Simulation summary

Formula	Case	Functional	Remark	Result
second intermediate in the aqueous cleavage of the Si-O bond of SiF3-OSi(CH3)3 (a cluster model of a silylated oxide or low-k film) by acid hydrolysis with H3O⁺	3 further explicit waters, etchant at 1 mol/L, associative path; at this point: adduct	ωB97M-V/SMD//B3LYP-D4	-	Si-O Wiberg bond order (bond to the leaving group) 0.65; intrinsic atomic orbital charge on the central Si 2.01 e; intrinsic atomic orbital charge on the leaving O -0.96 e
third transition state in the aqueous cleavage of the Si-O bond of SiF3-OSiH3 (a cluster model of SiO2) by HO2⁻ (keeping its O-O bond)	3 further explicit waters, etchant at 1 mol/L, associative path; at this point: 3 H transfers	ωB97M-V/SMD//B3LYP-D4	-	Si-O Wiberg bond order (bond to the leaving group) 0.54; intrinsic atomic orbital charge on the central Si 1.91 e; intrinsic atomic orbital charge on the leaving O -1.01 e
first intermediate in the aqueous cleavage of the Si-O bond of SiF3-OSiH3 (a cluster model of SiO2) by water	3 further explicit waters, in pure water, associative path; at this point: adduct	ωB97M-V/SMD//B3LYP-D4	-	Si-O Wiberg bond order (bond to the leaving group) 0.70; intrinsic atomic orbital charge on the central Si 2.03 e; intrinsic atomic orbital charge on the leaving O -1.03 e
second transition state in the aqueous cleavage of the Si-O bond of Si(OH)3-OCH3 (a cluster model of deposited SiO2) by HF	3 further explicit waters, etchant at 1 mol/L, associative path; at this point: 2 H transfers	ωB97M-V/SMD//B3LYP-D4	-	Si-O Wiberg bond order (bond to the leaving group) 0.52; intrinsic atomic orbital charge on the central Si 1.90 e; intrinsic atomic orbital charge on the leaving O -0.72 e
fourth transition state in the aqueous cleavage of the Si-O bond of SiF3-OSi(OH)3 (a cluster model of SiO2) by HO2⁻ (keeping its O-O bond)	3 further explicit waters, etchant at 1 mol/L, associative path; at this point: 2 H transfers	ωB97M-V/SMD//B3LYP-D4	-	Si-O Wiberg bond order (bond to the leaving group) 0.49; intrinsic atomic orbital charge on the central Si 1.91 e; intrinsic atomic orbital charge on the leaving O -1.00 e
first intermediate in the aqueous cleavage of the Si-O bond of Si(OH)3-OHf(OH)3 (a cluster model of a silicate of Hf) by acid hydrolysis with H3O⁺	3 further explicit waters, etchant at 1 mol/L, associative path; at this point: adduct	ωB97M-V/SMD//B3LYP-D4	-	Si-O Wiberg bond order (bond to the leaving group) 0.60; intrinsic atomic orbital charge on the central Si 1.89 e; intrinsic atomic orbital charge on the leaving O -0.83 e
first intermediate in the aqueous cleavage of the Si-O bond of Si(OH)3-OH by H2O2 (keeping its O-O bond)	3 further explicit waters, etchant at 1 mol/L, associative path; at this point: adduct	ωB97M-V/SMD//B3LYP-D4	-	Si-O Wiberg bond order (bond to the leaving group) 0.70; intrinsic atomic orbital charge on the central Si 1.88 e; intrinsic atomic orbital charge on the leaving O -0.92 e
the first transition state in the aqueous cleavage of the Si-O bond of Si(OSiH3)2(NH2)-OSiH3 (a cluster model of silicon oxynitride) by water	3 further explicit waters, in pure water, associative path; at this point: Si-O forms and 3 H transfers	ωB97M-V/SMD//B3LYP-D4	-	Si-O Wiberg bond order (bond to the leaving group) 0.55; intrinsic atomic orbital charge on the central Si 1.81 e; intrinsic atomic orbital charge on the leaving O -1.03 e; Si-O Wiberg bond order (forming bond) 0.49
second intermediate in the aqueous cleavage of the Si-O bond of Si(OH)3-OSi(OH)3 (a cluster model of SiO2) by acid hydrolysis with H3O⁺	4 further explicit waters, etchant at 1 mol/L, associative path; at this point: adduct	ωB97M-V/SMD//B3LYP-D4	-	Si-O Wiberg bond order (bond to the leaving group) 0.41; intrinsic atomic orbital charge on the central Si 1.89 e; intrinsic atomic orbital charge on the leaving O -0.87 e
the intermediate in the aqueous cleavage of the Si-O bond of Si(OH)F2-OSi(OH)3 (a cluster model of SiO2) by OH⁻	3 further explicit waters, etchant at 1 mol/L, associative path; at this point: adduct	ωB97M-V/SMD//B3LYP-D4	-	Si-O Wiberg bond order (bond to the leaving group) 0.67; intrinsic atomic orbital charge on the central Si 1.95 e; intrinsic atomic orbital charge on the leaving O -1.03 e
the first transition state in the aqueous cleavage of the Si-O bond of Si(OH)3-OSi(OH)3 (a cluster model of SiO2) by H3PO4	3 further explicit waters, etchant at 1 mol/L, associative path; at this point: Si-O forms	ωB97M-V/SMD//B3LYP-D4	-	Si-O Wiberg bond order (bond to the leaving group) 0.70; intrinsic atomic orbital charge on the central Si 1.92 e; intrinsic atomic orbital charge on the leaving O -1.01 e; Si-O Wiberg bond order (forming bond) 0.21
second intermediate in the aqueous cleavage of the Si-O bond of Si(OSiH3)2(NH2)-OSiH3 (a cluster model of silicon oxynitride) by water (helped by H3PO4)	3 further explicit waters, etchant at 1 mol/L, associative path; at this point: adduct	ωB97M-V/SMD//B3LYP-D4	-	Si-O Wiberg bond order (bond to the leaving group) 0.56; intrinsic atomic orbital charge on the central Si 1.85 e; intrinsic atomic orbital charge on the leaving O -1.00 e
first transition state in the aqueous cleavage of the Si-O bond of Si(OSiH3)F2-OSiH3 (a cluster model of SiO2) by HF with acetic acid	3 further explicit waters, etchant at 1 mol/L, its parts already together, associative path; at this point: Si-F forms	ωB97M-V/SMD//B3LYP-D4	-	Si-O Wiberg bond order (bond to the leaving group) 0.74; intrinsic atomic orbital charge on the central Si 2.02 e; intrinsic atomic orbital charge on the leaving O -1.01 e; Si-F Wiberg bond order (forming bond) 0.20
the intermediate in the aqueous cleavage of the Si-O bond of Si(OH)2(O⁻)-OSiH3 (a cluster model of SiO2 in an alkali) by HF2⁻	3 further explicit waters, etchant at 1 mol/L, associative path; at this point: adduct	ωB97M-V/SMD//B3LYP-D4	continuum solvation is poor at so high a charge	Si-O Wiberg bond order (bond to the leaving group) 0.51; intrinsic atomic orbital charge on the central Si 1.89 e; intrinsic atomic orbital charge on the leaving O -1.03 e; Si-F Wiberg bond order (new bond) 0.47
second intermediate in the aqueous cleavage of the Si-O bond of SiF3-OSiH3 (a cluster model of SiO2) by water (helped by ethylenediamine)	3 further explicit waters, etchant at 1 mol/L, associative path; at this point: adduct	ωB97M-V/SMD//B3LYP-D4	-	Si-O Wiberg bond order (bond to the leaving group) 0.50; intrinsic atomic orbital charge on the central Si 1.91 e; intrinsic atomic orbital charge on the leaving O -1.01 e
second transition state in the aqueous cleavage of the Si-O bond of SiF3-OGe(OH)3 (a cluster model of SiGe's oxide) by H3PO4	3 further explicit waters, etchant at 1 mol/L, associative path; at this point: Si-O forms	ωB97M-V/SMD//B3LYP-D4	-	Si-O Wiberg bond order (bond to the leaving group) 0.69; intrinsic atomic orbital charge on the central Si 2.00 e; intrinsic atomic orbital charge on the leaving O -0.97 e; Si-O Wiberg bond order (forming bond) 0.05